- tetragonal SrCaCu₂O₄ in #123: Boltzmann equation in r2SCAN+U relative contribution of phonon coherences to the lattice thermal conductivity at 300 K (BTE, r2SCAN+U) 4.81 %, average phonon linewidth-to-frequency ratio at 300 K from the Boltzmann transport equation with r2SCAN+U 2.46 %
- 3R-copper(I) gallium oxide: Boltzmann equation in r2SCAN+U relative contribution of phonon coherences to the lattice thermal conductivity at 300 K (BTE, r2SCAN+U) 1.00 %, lattice thermal conductivity anisotropy κ_max/κ_min at 300 K (r2SCAN+U, BTE) 1.70, lattice thermal conductivity along the least conductive direction at 300 K (BTE, r2SCAN+U) 23.45 W/(m·K), average phonon linewidth-to-frequency ratio at 300 K from the Boltzmann transport equation with r2SCAN+U 1.90 %, average κ_lat (r2SCAN+U, 300 K) 28.96 W/(m·K)
- tavorite iron(III) sulfate fluoride in #15: Boltzmann equation in r2SCAN+U relative contribution of phonon coherences to the lattice thermal conductivity at 300 K (BTE, r2SCAN+U) 9.99 %, mean relative phonon linewidth at 300 K (r2SCAN+U) 3.0 %
- monoclinic AlMoO₃ in #11: Boltzmann equation in r2SCAN+U relative contribution of phonon coherences to the lattice thermal conductivity at 300 K (BTE, r2SCAN+U) 0.71 %, average phonon linewidth-to-frequency ratio at 300 K from the Boltzmann transport equation with r2SCAN+U 0.86 %
- orthorhombic CuNb₂O₆ (copper(II) niobate) in #60: Boltzmann equation in r2SCAN+U relative contribution of phonon coherences to the lattice thermal conductivity at 300 K (BTE, r2SCAN+U) 14.39 %, average phonon linewidth-to-frequency ratio at 300 K from the Boltzmann transport equation with r2SCAN+U 1.99 %
- tetragonal BaCu₂O₂ in #141: Boltzmann equation in r2SCAN+U relative contribution of phonon coherences to the lattice thermal conductivity at 300 K (BTE, r2SCAN+U) 10.89 %, lattice thermal conductivity anisotropy κ_max/κ_min at 300 K (r2SCAN+U, BTE) 1.30, lattice thermal conductivity along the least conductive direction at 300 K (BTE, r2SCAN+U) 2.23 W/(m·K), average phonon linewidth-to-frequency ratio at 300 K from the Boltzmann transport equation with r2SCAN+U 4.30 %, average κ_lat (r2SCAN+U, 300 K) 2.68 W/(m·K)
- tetragonal Mg₃MnO₄ in #139: Boltzmann equation in r2SCAN+U relative contribution of phonon coherences to the lattice thermal conductivity at 300 K (BTE, r2SCAN+U) 2.74 %, mean relative phonon linewidth at 300 K (r2SCAN+U) 1.4 %
- triclinic Li₄V₃OF₁₁ in #1: Boltzmann equation in r2SCAN+U relative contribution of phonon coherences to the lattice thermal conductivity at 300 K (BTE, r2SCAN+U) 39.00 %, average phonon linewidth-to-frequency ratio at 300 K from the Boltzmann transport equation with r2SCAN+U 5.60 %
- monoclinic Zn₂NiTa₂O₈ in #15: Boltzmann equation in r2SCAN+U relative contribution of phonon coherences to the lattice thermal conductivity at 300 K (BTE, r2SCAN+U) 11.00 %, average phonon linewidth-to-frequency ratio at 300 K from the Boltzmann transport equation with r2SCAN+U 2.30 %
- rhombohedral MgCoF₆ in #148: Boltzmann equation in r2SCAN+U relative contribution of phonon coherences to the lattice thermal conductivity at 300 K (BTE, r2SCAN+U) 3.98 %, average phonon linewidth-to-frequency ratio at 300 K from the Boltzmann transport equation with r2SCAN+U 2.07 %
- orthorhombic Cu₂NiO₃ in #59: Boltzmann equation in r2SCAN+U relative contribution of phonon coherences to the lattice thermal conductivity at 300 K (BTE, r2SCAN+U) 1.78 %, average phonon linewidth-to-frequency ratio at 300 K from the Boltzmann transport equation with r2SCAN+U 1.53 %
- monoclinic ZrVO₄ in #13: Boltzmann equation in r2SCAN+U relative contribution of phonon coherences to the lattice thermal conductivity at 300 K (BTE, r2SCAN+U) 5.77 %
- monoclinic BaMn₂O(PO₄)₂ in #5: Boltzmann equation in r2SCAN+U relative contribution of phonon coherences to the lattice thermal conductivity at 300 K (BTE, r2SCAN+U) 10.23 %, average phonon linewidth-to-frequency ratio at 300 K from the Boltzmann transport equation with r2SCAN+U 2.29 %
- α-cupric iodate: Boltzmann equation in r2SCAN+U relative contribution of phonon coherences to the lattice thermal conductivity at 300 K (BTE, r2SCAN+U) 20.00 %, average phonon linewidth-to-frequency ratio at 300 K from the Boltzmann transport equation with r2SCAN+U 3.60 %
- orthorhombic Fe₄O₃F₅ in #63: Boltzmann equation in r2SCAN+U relative contribution of phonon coherences to the lattice thermal conductivity at 300 K (BTE, r2SCAN+U) 12.49 %, mean relative phonon linewidth at 300 K (r2SCAN+U) 2.3 %
- delafossite AgFeO2 in R-3m: Boltzmann equation in r2SCAN+U relative contribution of phonon coherences to the lattice thermal conductivity at 300 K (BTE, r2SCAN+U) 0.68 %, average phonon linewidth-to-frequency ratio at 300 K from the Boltzmann transport equation with r2SCAN+U 1.73 %
- orthorhombic BaHo₂NiO₅ in #71: Boltzmann equation in r2SCAN+U relative contribution of phonon coherences to the lattice thermal conductivity at 300 K (BTE, r2SCAN+U) 13.00 %, average phonon linewidth-to-frequency ratio at 300 K from the Boltzmann transport equation with r2SCAN+U 4.50 %
- triclinic Ba₂V₂O₇ (barium divanadate) in #2: Boltzmann equation in r2SCAN+U relative contribution of phonon coherences to the lattice thermal conductivity at 300 K (BTE, r2SCAN+U) 29.12 %, mean relative phonon linewidth at 300 K (r2SCAN+U) 3.5 %
- rhombohedral NiPdF₆ in #148: Boltzmann equation in r2SCAN+U relative contribution of phonon coherences to the lattice thermal conductivity at 300 K (BTE, r2SCAN+U) 2.33 %, mean relative phonon linewidth at 300 K (r2SCAN+U) 1.9 %
- AuCrO4 in P-1: Boltzmann equation in r2SCAN+U relative contribution of phonon coherences to the lattice thermal conductivity at 300 K (BTE, r2SCAN+U) 1.78 %, mean relative phonon linewidth at 300 K (r2SCAN+U) 1.5 %
- Ni7(PO4)6 in P-1: Boltzmann equation in r2SCAN+U relative contribution of phonon coherences to the lattice thermal conductivity at 300 K (BTE, r2SCAN+U) 22.24 %, average phonon linewidth-to-frequency ratio at 300 K from the Boltzmann transport equation with r2SCAN+U 2.68 %
- tetragonal Ba₂GdCu₃O₆ in #123: Boltzmann equation in r2SCAN+U relative contribution of phonon coherences to the lattice thermal conductivity at 300 K (BTE, r2SCAN+U) 7.00 %, average phonon linewidth-to-frequency ratio at 300 K from the Boltzmann transport equation with r2SCAN+U 3.20 %
- orthorhombic VO (vanadium(II) oxide) in #59: Boltzmann equation in r2SCAN+U relative contribution of phonon coherences to the lattice thermal conductivity at 300 K (BTE, r2SCAN+U) 0.00 %, average phonon linewidth-to-frequency ratio at 300 K from the Boltzmann transport equation with r2SCAN+U 0.50 %
- MgVO3 in Cmcm: Boltzmann equation in r2SCAN+U relative contribution of phonon coherences to the lattice thermal conductivity at 300 K (BTE, r2SCAN+U) 2.51 %, average phonon linewidth-to-frequency ratio at 300 K from the Boltzmann transport equation with r2SCAN+U 1.66 %
- monoclinic Na₂CuF₄ in #14: Boltzmann equation in r2SCAN+U relative contribution of phonon coherences to the lattice thermal conductivity at 300 K (BTE, r2SCAN+U) 21.62 %, average phonon linewidth-to-frequency ratio at 300 K from the Boltzmann transport equation with r2SCAN+U 5.29 %
- monoclinic Ba₂MgCoV₂F₁₄ in #15: Boltzmann equation in r2SCAN+U relative contribution of phonon coherences to the lattice thermal conductivity at 300 K (BTE, r2SCAN+U) 57.88 %, mean relative phonon linewidth at 300 K (r2SCAN+U) 6.9 %
- monoclinic BaSr₂Y₂Cu₂PtO₁₀ in #8: Boltzmann equation in r2SCAN+U relative contribution of phonon coherences to the lattice thermal conductivity at 300 K (BTE, r2SCAN+U) 21.47 %, average phonon linewidth-to-frequency ratio at 300 K from the Boltzmann transport equation with r2SCAN+U 3.39 %
- Gd3YV4O16 in C222: Boltzmann equation in r2SCAN+U relative contribution of phonon coherences to the lattice thermal conductivity at 300 K (BTE, r2SCAN+U) 8.87 %, average phonon linewidth-to-frequency ratio at 300 K from the Boltzmann transport equation with r2SCAN+U 2.19 %
- triclinic Li₅Cu₆(P₂O₇)₄ in #2: Boltzmann equation in r2SCAN+U relative contribution of phonon coherences to the lattice thermal conductivity at 300 K (BTE, r2SCAN+U) 41.17 %, average phonon linewidth-to-frequency ratio at 300 K from the Boltzmann transport equation with r2SCAN+U 4.89 %
- triclinic Ba₂Co(SeO₃)₃ in #2: Boltzmann equation in r2SCAN+U relative contribution of phonon coherences to the lattice thermal conductivity at 300 K (BTE, r2SCAN+U) 29.87 %, mean relative phonon linewidth at 300 K (r2SCAN+U) 5.0 %
- tetragonal PtVO₄ in #109: Boltzmann equation in r2SCAN+U relative contribution of phonon coherences to the lattice thermal conductivity at 300 K (BTE, r2SCAN+U) 2.00 %, average phonon linewidth-to-frequency ratio at 300 K from the Boltzmann transport equation with r2SCAN+U 1.00 %
- monoclinic Ni₂V₂O₇ (nickel(II) pyrovanadate) in #14: Boltzmann equation in r2SCAN+U relative contribution of phonon coherences to the lattice thermal conductivity at 300 K (BTE, r2SCAN+U) 5.76 %, average phonon linewidth-to-frequency ratio at 300 K from the Boltzmann transport equation with r2SCAN+U 1.45 %